Simulation summary

r²SCAN on r²SCAN+rVV10 geometries gives a surface Mo atom (bonded to 10 Mo, and to N and Si of the adsorbate; 0.1 Å above the adsorbate-free surface's top heavy atom) beside reacted SiH3(NEt2) (split into C4H11NSi (on Mo) and 2 × H (on Mo)) on bare Mo(110) (coverage 0.89 per nm²) (remark: other products may be lower) a net Bader charge of the molybdenum atom in the ground state of 0.26 e and a Bader charge of Mo with the core hole (hole charge included) of -0.20 e.